Computed values

Y2Cr2S5 (space group P2/c) was studied in r2SCAN+rVV10, where its density equals 4.13 g/cm³, its energy above competing phases equals 44 meV/atom, its cohesive energy equals 5.21 eV/atom and its states at Fermi level equals 0.21 per eV per atom.

Cu2Ca2O5 (space group Pna2_1) was studied in DFT-r2SCAN, where its density equals 4.12 g/cm³ and its cohesive energy equals 4.78 eV/atom.